Task: estimate the hybrid DFT (HSE06) result for a neutral sulfur-on-molybdenum antisite (SMo) in Rb4MoS4 (space group P-43m) (36-atom cell).
Answer: calculated highest occupied to lowest unoccupied eigenvalue gap 0.967 eV, net magnetic moment of the simulation cell (spin only) 4 Bohr magnetons and maximum local spin moment 0.852 Bohr magnetons